Computed values

BaMoSe3 (P63/mmc, No. 194)
functional: LDA
spin polarization ratio near the Fermi energy: 56.02 %
max. atomic spin moment m_s: 1.051 Bohr magnetons

W8Co (I4/mmm)
functional: GGA-PBEsol
spin polarization ratio near the Fermi energy: -6.31 %

Ag5Ni3 (Cmmm, No. 65), ferromagnetic order
functional: MS-PBEl
remark: doubtful
spin polarization ratio near the Fermi energy: -42.94 %

Co9Fe2Pd (P3m1, No. 156), +1% uniaxial strain parallel to [0001]
functional: GGA-PBEsol
spin polarization ratio near the Fermi energy: -43.86 %
max. atomic spin moment m_s: 2.550 Bohr magnetons
strain energy: 1.121 meV/atom
stress along the uniaxial loading direction (positive for tension): 3.221 GPa

Hf2S6V (R-3, No. 148), external pressure of 1 GPa
functional: rev-vdW-DF2
spin polarization ratio near the Fermi energy: 95.18 %
max. atomic spin moment m_s: 1.024 Bohr magnetons

Co5P2Y2 (P4/mmm, No. 123)
functional: r2SCAN+rVV10
spin polarization ratio near the Fermi energy: 8.10 %
max. atomic spin moment m_s: 1.371 Bohr magnetons

Br2Cl4CsIrRb (I-4m2, No. 119)
functional: GGA-PBEsol
spin polarization ratio near the Fermi energy: -64.31 %
max. atomic spin moment m_s: 0.523 Bohr magnetons

Pd12TaTiV2 (I4/mmm, No. 139)
functional: GGA-PBEsol
remark: doubtful: the average over energy may be far from the value at the Fermi level itself, and can even change the other way
spin polarization ratio near the Fermi energy: 75.26 %

Fe (Fm-3m, No. 225), +1% uniaxial strain parallel to [111]
functional: GW (G0W0@PBE)
spin polarization ratio near the Fermi energy: -6.61 %

Ga2Mn2Y (P4/nmm, No. 129)
functional: GGA-PBEsol
spin polarization ratio near the Fermi energy: -26.39 %
max. atomic spin moment m_s: 3.052 Bohr magnetons

Cr3Fe (Cmcm, No. 63), (001) in-plane biaxial strain of -2.4%
functional: MVS
remark: doubtful
spin polarization ratio near the Fermi energy: 41.86 %
max. atomic spin moment m_s: 2.346 Bohr magnetons

Ce2Co2GeH2Pb (P4mm, No. 99)
functional: GGA-PBEsol
spin polarization ratio near the Fermi energy: 39.01 %
max. atomic spin moment m_s: 0.335 Bohr magnetons